Formula & Symmetry & System & Method & Remark & Result \\
\hline
NiAg2Si & I4/mmm & - & r²SCAN & - & density of states N(E) averaged over approximately E$_{F}$ ± 0.2 eV 0.406 states/eV per atom; ⟨v$_{F}$⟩ 7.104 10⁵ m/s \\
Pt3Ni2Au & P4/mmm & - & HSE & - & density of states N(E) averaged over approximately E$_{F}$ ± 0.2 eV 0.358 states/eV per atom; degree of spin polarisation around E$_{F}$ -26.97 %; largest atomic spin magnetic moment 1.331 Bohr magnetons \\
trigonal Ga$_{2}$NAs & P3m1, No. 156 & +0.5% biaxial strain in the (11-20) plane & r²SCAN & - & energy relative to the unstrained structure 0.169 meV/atom; avg. in-plane stress (+ = tension) 0.723 GPa \\
trigonal BaGd$_{2}$O$_{3}$ & P-3m1, No. 164 & - & GGA-PBEsol & not the ground state; without LO-TO splitting & highest phonon wavenumber at q = 0 (without LO–TO splitting) 353 cm⁻¹ \\